Calculated properties

r2SCAN run on Ba2Pt6GaB in R-3m finished: bare Drude plasma energy = 3.34 eV, smallest eigenvalue of the unscreened plasma frequency tensor = 1.96 eV, lowest-energy plasmon = 12.31 eV, solar absorptance αs (opaque) = 45 %, daylight transmission at 10 nm thickness = 26 %, width of the hyperbolic region = 0.00 eV